crystal, symmetry, method, result
Sc6Ni2Si, Immm, DFT (r2SCAN), scandium 3d density of states at the Fermi energy per eV per scandium atom 0.73; nickel 3d density of states at the Fermi energy per eV per nickel atom 0.27; silicon 3p density of states at the Fermi energy per eV per silicon atom 0.12
Y4IrPd3, Pmm2, DFT (r2SCAN), yttrium 4d density of states at the Fermi energy per eV per yttrium atom 0.84; palladium 4d density of states at the Fermi energy per eV per palladium atom 0.11; iridium 5d density of states at the Fermi energy per eV per iridium atom 0.30
LaAgC, C2/m, DFT (r2SCAN), lanthanum 5d density of states at the Fermi energy per eV per lanthanum atom 0.68; lanthanum 4f density of states at the Fermi energy per eV per lanthanum atom 0.10; silver 4d density of states at the Fermi energy per eV per silver atom 0.027; carbon 2p density of states at the Fermi energy per eV per carbon atom 0.26
Pt2PdIn, P21/m, DFT (r2SCAN), platinum 5d density of states at the Fermi energy per eV per platinum atom 0.42; palladium 4d density of states at the Fermi energy per eV per palladium atom 0.29; indium 5s density of states at the Fermi energy per eV per indium atom 0.085; indium 5p density of states at the Fermi energy per eV per indium atom 0.15
KCu4Se3, P4/mmm, DFT (r2SCAN), copper 3d density of states at the Fermi energy per eV per copper atom 0.33; selenium 4p density of states at the Fermi energy per eV per selenium atom 0.52
LaPt2Sn, P63/mmc, DFT (r2SCAN), lanthanum 5d density of states at the Fermi energy per eV per lanthanum atom 0.52; lanthanum 4f density of states at the Fermi energy per eV per lanthanum atom 0.072; platinum 5d density of states at the Fermi energy per eV per platinum atom 0.20; tin 5s density of states at the Fermi energy per eV per tin atom 0.037; tin 5p density of states at the Fermi energy per eV per tin atom 0.63
La2RhPt3P4, P-4m2, DFT (r2SCAN), lanthanum 5d density of states at the Fermi energy per eV per lanthanum atom 0.24; lanthanum 4f density of states at the Fermi energy per eV per lanthanum atom 0.054; rhodium 4d density of states at the Fermi energy per eV per rhodium atom 0.88; platinum 5d density of states at the Fermi energy per eV per platinum atom 0.24; phosphorus 3p density of states at the Fermi energy per eV per phosphorus atom 0.22
La6Co2Rh, P-31m, r2SCAN+rVV10, lanthanum 5d density of states at the Fermi energy per eV per lanthanum atom 1.07; lanthanum 4f density of states at the Fermi energy per eV per lanthanum atom 0.085; cobalt 3d density of states at the Fermi energy per eV per cobalt atom 0.28; rhodium 4d density of states at the Fermi energy per eV per rhodium atom 0.11
Pd2PtAu6, C2/m, DFT (r2SCAN), palladium 4d density of states at the Fermi energy per eV per palladium atom 0.42; platinum 5d density of states at the Fermi energy per eV per platinum atom 0.40; gold 5d density of states at the Fermi energy per eV per gold atom 0.089
SrRhCu2, R3m, DFT (r2SCAN), strontium 4d density of states at the Fermi energy per eV per strontium atom 0.20; rhodium 4d density of states at the Fermi energy per eV per rhodium atom 0.77; copper 3d density of states at the Fermi energy per eV per copper atom 0.16
Ca2Ni3, Immm, DFT (r2SCAN), calcium 3d density of states at the Fermi energy per eV per calcium atom 0.17; nickel 3d density of states at the Fermi energy per eV per nickel atom 0.64
ordered BaGa3.5Al0.5, P-4m2, DFT (r2SCAN), barium 5d density of states at the Fermi energy per eV per barium atom 0.18; gallium 4s density of states at the Fermi energy per eV per gallium atom 0.033; gallium 4p density of states at the Fermi energy per eV per gallium atom 0.20; aluminum 3p density of states at the Fermi energy per eV per aluminum atom 0.18
Cs2CrBr2Cl4, Fmmm, r2SCAN+U+rVV10, chromium 3d density of states at the Fermi energy per eV per chromium atom 0.65; bromine 4p density of states at the Fermi energy per eV per bromine atom 1.57; chlorine 3p density of states at the Fermi energy per eV per chlorine atom 0.50
CePd2GeSi, I4mm, DFT (r2SCAN), cerium 5d density of states at the Fermi energy per eV per cerium atom 0.53; cerium 4f density of states at the Fermi energy per eV per cerium atom 1.00; palladium 4d density of states at the Fermi energy per eV per palladium atom 0.29; germanium 4s density of states at the Fermi energy per eV per germanium atom 0.044; germanium 4p density of states at the Fermi energy per eV per germanium atom 0.32; silicon 3p density of states at the Fermi energy per eV per silicon atom 0.31
Ca5GaGe2, I4/mcm, DFT (r2SCAN), calcium 3d density of states at the Fermi energy per eV per calcium atom 0.27; gallium 4s density of states at the Fermi energy per eV per gallium atom 0.003; gallium 4p density of states at the Fermi energy per eV per gallium atom 1.01; germanium 4s density of states at the Fermi energy per eV per germanium atom 0.002; germanium 4p density of states at the Fermi energy per eV per germanium atom 0.36
Y6IrSb2, P-62m, r2SCAN+rVV10, yttrium 4d density of states at the Fermi energy per eV per yttrium atom 0.51; iridium 5d density of states at the Fermi energy per eV per iridium atom 0.17; antimony 5s density of states at the Fermi energy per eV per antimony atom 0.009; antimony 5p density of states at the Fermi energy per eV per antimony atom 0.066
Pt12AgZn3, P4/mmm, DFT (r2SCAN), platinum 5d density of states at the Fermi energy per eV per platinum atom 0.86; silver 4d density of states at the Fermi energy per eV per silver atom 0.13; zinc 3d density of states at the Fermi energy per eV per zinc atom 0.014
Ti3Rh4Zn, R-3m, DFT (r2SCAN), titanium 3d density of states at the Fermi energy per eV per titanium atom 1.58; rhodium 4d density of states at the Fermi energy per eV per rhodium atom 0.87; zinc 3d density of states at the Fermi energy per eV per zinc atom 0.012
Cr2Ni9Al, P4/mmm, DFT (r2SCAN), chromium 3d density of states at the Fermi energy per eV per chromium atom 1.26; nickel 3d density of states at the Fermi energy per eV per nickel atom 0.95; aluminum 3p density of states at the Fermi energy per eV per aluminum atom 0.11
Ag3Zn3Ga2, C2/m, DFT (r2SCAN), silver 4d density of states at the Fermi energy per eV per silver atom 0.041; zinc 3d density of states at the Fermi energy per eV per zinc atom 0.005; gallium 4s density of states at the Fermi energy per eV per gallium atom 0.091; gallium 4p density of states at the Fermi energy per eV per gallium atom 0.30
EuPdAl4Si2, P4/mmm, DFT (r2SCAN), europium 5d density of states at the Fermi energy per eV per europium atom 0.27; europium 4f density of states at the Fermi energy per eV per europium atom 0.25; palladium 4d density of states at the Fermi energy per eV per palladium atom 0.043; aluminum 3p density of states at the Fermi energy per eV per aluminum atom 0.14; silicon 3p density of states at the Fermi energy per eV per silicon atom 0.18
Ba2Pt2Ge, C2/c, DFT (r2SCAN), barium 5d density of states at the Fermi energy per eV per barium atom 0.38; platinum 5d density of states at the Fermi energy per eV per platinum atom 0.23; germanium 4s density of states at the Fermi energy per eV per germanium atom 0.035; germanium 4p density of states at the Fermi energy per eV per germanium atom 0.61
ScMg2Pd2, C2/m, DFT (r2SCAN), scandium 3d density of states at the Fermi energy per eV per scandium atom 0.73; palladium 4d density of states at the Fermi energy per eV per palladium atom 0.10
TiCoCu, Cmcm, DFT (r2SCAN), titanium 3d density of states at the Fermi energy per eV per titanium atom 1.05; cobalt 3d density of states at the Fermi energy per eV per cobalt atom 0.59; copper 3d density of states at the Fermi energy per eV per copper atom 0.19
La2Ir2In, C2/c, DFT (r2SCAN), lanthanum 5d density of states at the Fermi energy per eV per lanthanum atom 0.53; lanthanum 4f density of states at the Fermi energy per eV per lanthanum atom 0.069; iridium 5d density of states at the Fermi energy per eV per iridium atom 0.47; indium 5s density of states at the Fermi energy per eV per indium atom 0.042; indium 5p density of states at the Fermi energy per eV per indium atom 0.44
Au7Zn3Ga, C2/m, DFT (r2SCAN), gold 5d density of states at the Fermi energy per eV per gold atom 0.061; zinc 3d density of states at the Fermi energy per eV per zinc atom 0.008; gallium 4s density of states at the Fermi energy per eV per gallium atom 0.083; gallium 4p density of states at the Fermi energy per eV per gallium atom 0.36
Ca3Mg2Al, Cmmm, DFT (r2SCAN), calcium 3d density of states at the Fermi energy per eV per calcium atom 0.61; aluminum 3p density of states at the Fermi energy per eV per aluminum atom 0.78
Zr6Fe5Co, Immm, DFT (r2SCAN), zirconium 4d density of states at the Fermi energy per eV per zirconium atom 0.39; iron 3d density of states at the Fermi energy per eV per iron atom 0.35; cobalt 3d density of states at the Fermi energy per eV per cobalt atom 0.19
La3CoIn3Sn2, P-62m, DFT (r2SCAN), tin 5p density of states at the Fermi energy per eV per tin atom 0.11
Sc2ZrPd3, Cmmm, DFT (r2SCAN), scandium 3d density of states at the Fermi energy per eV per scandium atom 0.81; zirconium 4d density of states at the Fermi energy per eV per zirconium atom 1.42; palladium 4d density of states at the Fermi energy per eV per palladium atom 0.25
CaMg2Cu4, I4/mmm, DFT (r2SCAN), calcium 3d density of states at the Fermi energy per eV per calcium atom 0.44; copper 3d density of states at the Fermi energy per eV per copper atom 0.062
ordered YTe0.25Se0.75, Pm-3m, r2SCAN+rVV10, yttrium 4d density of states at the Fermi energy per eV per yttrium atom 0.86; tellurium 5s density of states at the Fermi energy per eV per tellurium atom 0.010; tellurium 5p density of states at the Fermi energy per eV per tellurium atom 0.085; selenium 4p density of states at the Fermi energy per eV per selenium atom 0.085